At the SG4 level, PdAu2Sn4 (space group C2/m) shows a DOS near E_F (about ±0.4 eV) of 0.413 states/eV per atom.
At the DFT (r2SCAN) level, a neutral Hf vacancy (site 1 of 5) in HfSeTe (space group P1) (30-atom cell) shows a DOS near E_F (about ±0.4 eV) of 0.277 states/eV per atom.
According to DFT-PBEsol, a neutral Sn vacancy defect (site 3 of 6) in Sn6Ge3Si (space group Cm, no. 8) (supercell of 30 atoms) has a DOS near E_F (about ±0.4 eV) of 0.283 states/eV per atom.
According to DFT-PBEsol, a neutral Y vacancy defect (next to 2 P, 1 Si and 3 Te) in Y4SiPTe2 (space group P2/m, no. 10) (supercell of 32 atoms) has a DOS near E_F (about ±0.4 eV) of 0.226 states/eV per atom.
According to optB86b-vdW+SOC, NiGaSnSiO6 (space group R3, no. 146) has a DOS near E_F (about ±0.4 eV) of 0.338 states/eV per atom, a maximum local spin moment of 1.464 μ_B and a largest single-atom μ_orb (magnitude) of 0.137 μ_B.
According to DFT-PBEsol, a La substitutional on Y in double perovskite Ba2YMoO6 (substitution level 1/4) has a DOS near E_F (about ±0.4 eV) of 0.359 states/eV per atom.
According to AM05, a Mo substitutional on vanadium in fluorite-type vanadium dihydride (substitution level 1/16) has a DOS near E_F (about ±0.4 eV) of 0.510 states/eV per atom.
According to hybrid DFT (HSE06), AuCu2NiSn2 (space group C2/m) has a DOS near E_F (about ±0.4 eV) of 0.267 states/eV per atom.